formula, symmetry, case, method, remark, result, experiment
Ti2GaO, P63/mmc, -, DFT-r2SCAN, -, bulk modulus 165 GPa, -
W-Mo-Tc-Pb compound W₇Mo₄Tc₂Pb, "P4/nmm, No. 129", -, r2SCAN+rVV10, -, density 15.01 g/cm³; energy relative to the most stable decomposition products 46 meV/atom; E_coh per atom 7.04 eV/atom; total density of states (TDOS) at E_F 0.50 per eV per atom, -
potassium bismuth niobium oxide K₁₂BiNb₃O₁₆, "R3m, No. 160", (112̄0) face, DFT-r2SCAN, -, surface formation energy 0.62 J/m², -
IrPtZnAl, F-43m, -, DFT-r2SCAN, -, E_form -0.73 eV/atom, -
titanium aluminide, "C2/m, No. 12", -, DFT-PBEsol, -, net magnetization 0.00 μ_B/atom, -
tantalum ditelluride, "R3m, No. 160", -, r2SCAN+D4, -, bulk modulus 33 GPa, -
Ca₃Ag₈NiV₁₆O₄₈, "P4, No. 75", -, r2SCANh, the magnetic order is undecided, net magnetization 0.03 μ_B/atom, -
α-NiMoO4, C2/m, -, r2SCAN+U+rVV10, -, density 4.97 g/cm³; energy relative to the most stable decomposition products 24 meV/atom, -
boehmite (aluminium oxyhydroxide), "Cmc2₁, No. 36", -, DFT-r2SCAN, -, weighted surface energy of the Wulff shape 0.71 J/m²; area fraction of the dominant facet family in the Wulff shape 53 %; equilibrium morphology flatness 3.95; formation energy of a 5 nm nanoparticle -2.430 eV/atom, "AlO(OH) (boehmite, Cmcm): mean surface energy = 0.5 J/m²"
Cs₂LiY₄CuTa₈O₂₈, "P2, No. 3", -, DFT-HSE06, -, computed bandgap energy 3.23 eV, -
BaLa9Al2N8, P4mm, -, DFT-PBEsol, -, "phonon-limited electrical resistivity at 300 K in the lowest-resistivity direction 73.67 uOhm cm; resistivity anisotropy ρ_max/ρ_min 2.93; resistivity due to phonon scattering at 77 K, calculated with Ziman's formula 13.61 uOhm cm; phonon-limited TCR at 300 K 0.378 % per K; Drude relaxation time at 300 K 8.0 fs; DFT-PBEsol intraband plasma frequency 2.55 eV", -
AlGeTe, "P3̄m1, No. 164", -, DFT-HSE06, -, computed smallest direct gap 1.43 eV; computed band gap in the presence of spin-orbit coupling 1.13 eV, -
TiO, P-62m, -, DFT-PBEsol, -, density 5.27 g/cm³; energy relative to the most stable decomposition products -73 meV/atom; total density of states (TDOS) at E_F 0.11 per eV per atom, TiO (phase not stated): density = 4.95 g/cm³ (cubic)
GdWN3, Pna21, (100) surface, DFT-r2SCAN, -, surface formation energy 1.31 J/m², -
magnesium tin sulfide MgSn₂S₃, "Pnma, No. 62", -, DFT-HSE06, -, E_form -0.71 eV/atom, -
Mg3WN4, I-43m, interstitial Cu, "the study of a defect (r2SCAN, against HSE06's band edges)", -, mid-gap defect formation energy in the most favourable chemical-potential limit 3.75 eV; E_f(Cu_i) at E_F = E_VBM + E_g/2 with μ_Cu at its elemental value 3.75 eV, -